Computed values

According to MACE-MPA-0 (machine-learned potential), IrPdSi2 [Pmn21] has a shear modulus (Hill average) of 76.80 GPa, a Young's modulus (Hill average) of 201.3 GPa, a Poisson's ratio (Hill average) of 0.310, a longitudinal speed of sound in a polycrystal of 5.273 km/s, a transverse speed of sound in a polycrystal of 2.765 km/s and an elastic Debye temperature of 376.2 K.
According to PBEsol0, Sc2Ge2Se2S3 [P3m1] (under biaxial strain of -0.5% in the (0001) plane) has a computed band gap of 2.0 eV.